DFT results

Within SCAN+rVV10, Cl6 Na1 Sr2 Tl1 (space group No. 146) is found to have a calculated widest gap in the density of states around E_F of 4.749 eV and a calculated electronic gap between occupied and empty levels of 4.749 eV.
Within DFT-PBEsol, Sb substituting for Bi in Nb5Bi (space group C2/m) (1 in 4) is found to have an electronic density of states near the Fermi level (within about 0.4 eV) of 0.831 states/eV per atom.
Within DFT-PBEsol, Al1 Ni5 (space group No. 59) is found to have an average volume per atom of 10.7 Å³ per atom.
Within HSE06+D3(BJ), a neutral S vacancy (site 7 of 10) in TaMo4S10 (space group Cm) (30-atom cell) is found to have an electronic density of states near the Fermi level (within about 0.4 eV) of 0.103 states/eV per atom.